Calculated properties

1. Bi2BaO4 [Cmcm, No. 63]: MACE-MPA-0 (machine-learned potential) (remark: without LO-TO splitting) top optical phonon 481 cm⁻¹
2. BiAg3S4 [I-42m, No. 121]: PET-MAD-S 1.6 (machine-learned potential) (remark: without LO-TO splitting) top optical phonon 268 cm⁻¹
3. D022 VAl3 [I4/mmm], +4.5% shear strain between [100] and [001]: HSE (remark: without LO-TO splitting) top optical phonon 402 cm⁻¹
4. Ga6NP4As [P3m1, No. 156]: r²SCAN (remark: without LO-TO splitting) top optical phonon 587 cm⁻¹
5. CaSr2BaSe4 [Cmmm, No. 65]: GGA-PBEsol (remark: without LO-TO splitting) top optical phonon 197 cm⁻¹
6. ScInN2 [Pmmm]: GGA-PBEsol (remark: without LO-TO splitting) top optical phonon 604 cm⁻¹
7. YCuGe [P63mc, No. 186]: GGA-PBEsol (remark: without LO-TO splitting) top optical phonon 233 cm⁻¹
8. Li2MgSiSe4 [Pmn21, No. 31]: HSE (remark: without LO-TO splitting) top optical phonon 450 cm⁻¹
9. MnCu2SiSe4 [I-42m, No. 121], +1.6% biaxial strain in (001), no Poisson relaxation: SevenNet-0 (machine-learned potential) (remark: without LO-TO splitting) top optical phonon 348 cm⁻¹
10. InCaSeS [R3m, No. 160], constrained to the CaYSeS lattice: GGA-PBEsol (remark: without LO-TO splitting) top optical phonon 242 cm⁻¹
11. Zr2Se [P63/mmc, No. 194]: r²SCAN (remark: without LO-TO splitting) top optical phonon 243 cm⁻¹
12. In4PbP4Se [R3m, No. 160], constrained to the CdIn4P4Se lattice: GGA-PBEsol (remark: without LO-TO splitting) top optical phonon 334 cm⁻¹
13. CdMn2Y [R3m, No. 160]: MACE-MPA-0 (machine-learned potential) (remark: without LO-TO splitting) top optical phonon 216 cm⁻¹
14. V5TiSb2 [P-4m2, No. 115]: MACE-MPA-0 (machine-learned potential) (remark: without LO-TO splitting) top optical phonon 190 cm⁻¹
15. K3ClBr2 [P-3m1, No. 164], external pressure of 1 GPa: GGA-PBEsol (remark: without LO-TO splitting) top optical phonon 176 cm⁻¹
16. Sr2CuInO3Te [P4/nmm]: HISS+SOC (remark: without LO-TO splitting) top optical phonon 651 cm⁻¹
17. Al2MoNaF6 [Fm-3m, No. 225], constrained to the NaMoTl2F6 lattice: HSE (remark: without LO-TO splitting) top optical phonon 523 cm⁻¹
18. Ta2Si3C4Ge [I-4m2, No. 119], ε_biax = -1.5% in the (110) plane: GGA-PBEsol (remark: without LO-TO splitting) top optical phonon 773 cm⁻¹
19. FeMn3 [Pm-3m, No. 221]: PET-OMAD-S (machine-learned potential) (remark: without LO-TO splitting) top optical phonon 221 cm⁻¹
20. Mn2AlB2 MAB phase [Cmmm], -1% uniaxial strain along [100]: PET-OMat-S (machine-learned potential) (remark: without LO-TO splitting) top optical phonon 910 cm⁻¹
21. Ba3CaMg2 [P4/mmm]: PET-OMAD-S (machine-learned potential) (remark: without LO-TO splitting) top optical phonon 157 cm⁻¹
22. Ga3Y6Cd2Si [I4mm, No. 107]: r²SCAN (remark: without LO-TO splitting) top optical phonon 235 cm⁻¹
23. Mg2RbBO3Br2 [R32, No. 155]: GGA-PBEsol (remark: without LO-TO splitting) top optical phonon 1250 cm⁻¹
24. Cu2Hf [P6/mmm, No. 191], ε_biax = +1.5% in the (0001) plane: PET-OMat-S (machine-learned potential) (remark: without LO-TO splitting) top optical phonon 217 cm⁻¹